crystal & space group & method & remark & result & measured \\
\hline
Sr$_{3}$Ge$_{2}$B$_{6}$O$_{16}$ & P$\bar{1}$, No. 2 & r2SCAN meta-GGA & - & high-frequency relative permittivity 2.92; ε$_{0}$ − ε$_{∞}$ 5.48; optical refractive index 1.71; n$_{max}$ − n$_{min}$ 0.051; below-gap reflectance 0.068; electronic dipole polarizability 27.5 Å³ per formula unit & - \\
LaMoN$_{3}$ & R3c, No. 161 & r2SCAN meta-GGA & - & high-frequency relative permittivity 11.8; ε$_{0}$ − ε$_{∞}$ 55.1; optical refractive index 3.43; n$_{max}$ − n$_{min}$ 0.600; below-gap reflectance 0.301; electronic dipole polarizability 12.3 Å³ per formula unit & - \\
LiBiO$_{2}$ & P4/nmm, No. 129 & r²SCAN and r²SCAN+rVV10 & has imaginary modes & high-frequency relative permittivity 6.90; optical refractive index 2.63; n$_{max}$ − n$_{min}$ 0.827; below-gap reflectance 0.201; electronic dipole polarizability 8.68 Å³ per formula unit; max. polar LO freq. 770 cm⁻¹ & - \\
Sr$_{2}$P$_{7}$I & P2$_{1}$3, No. 198 & HSE06 hybrid DFT & - & high-frequency relative permittivity 6.31; optical refractive index 2.51; n$_{max}$ − n$_{min}$ 0.000; below-gap reflectance 0.185; electronic dipole polarizability 37.6 Å³ per formula unit & - \\
Sr$_{2}$Co$_{3}$O$_{8}$ & P$\bar{1}$, No. 2 & r²SCAN+U and HSE06 & - & high-frequency relative permittivity 5.83; ε$_{0}$ − ε$_{∞}$ 6.10; optical refractive index 2.41; n$_{max}$ − n$_{min}$ 0.656; below-gap reflectance 0.172; electronic dipole polarizability 23.0 Å³ per formula unit & - \\
Mn(BF4)F & C2/c & r²SCAN+U and HSE06 & - & high-frequency relative permittivity 1.90; ε$_{0}$ − ε$_{∞}$ 3.08; optical refractive index 1.38; n$_{max}$ − n$_{min}$ 0.035; below-gap reflectance 0.025; electronic dipole polarizability 5.05 Å³ per formula unit & - \\
groatite (NaCaMn$_{2}$(HPO$_{4}$)$_{2}$(PO$_{4}$)) & - & HSE06 hybrid DFT & - & high-frequency relative permittivity 2.67; optical refractive index 1.63; n$_{max}$ − n$_{min}$ 0.041; below-gap reflectance 0.058; electronic dipole polarizability 20.2 Å³ per formula unit & - \\
AgBi(CO3)2 & C2/c & HSE06 hybrid DFT & - & high-frequency relative permittivity 3.42; optical refractive index 1.85; n$_{max}$ − n$_{min}$ 0.200; below-gap reflectance 0.089; electronic dipole polarizability 14.0 Å³ per formula unit & - \\
Ca$_{4}$Al$_{6}$O$_{12}$(SO$_{4}$) & I$\bar{4}$, No. 82 & HSE06 hybrid DFT & - & high-frequency relative permittivity 2.40; optical refractive index 1.55; n$_{max}$ − n$_{min}$ 0.001; below-gap reflectance 0.046; electronic dipole polarizability 30.1 Å³ per formula unit & Ca4Al6O12(SO4) (sodalite-like): refractive index 1.566 (at 589 nm) \\
Ni$_{2}$VO$_{3}$(PO$_{4}$) & Cm, No. 8 & r²SCAN+U and HSE06 & - & high-frequency relative permittivity 3.98; ε$_{0}$ − ε$_{∞}$ 6.65; optical refractive index 2.00; n$_{max}$ − n$_{min}$ 0.049; below-gap reflectance 0.110; electronic dipole polarizability 14.5 Å³ per formula unit & - \\
LaYS$_{3}$ & Pnma, No. 62 & HSE06 hybrid DFT & - & high-frequency relative permittivity 6.51; optical refractive index 2.55; n$_{max}$ − n$_{min}$ 0.029; below-gap reflectance 0.191; electronic dipole polarizability 18.2 Å³ per formula unit & - \\
Cs$_{2}$Hg$_{3}$Sn$_{2}$S$_{8}$ & P$\bar{1}$, No. 2 & r²SCAN and r²SCAN+rVV10 & - & high-frequency relative permittivity 5.08; ε$_{0}$ − ε$_{∞}$ 5.94; optical refractive index 2.25; n$_{max}$ − n$_{min}$ 0.175; below-gap reflectance 0.148; electronic dipole polarizability 59.9 Å³ per formula unit & - \\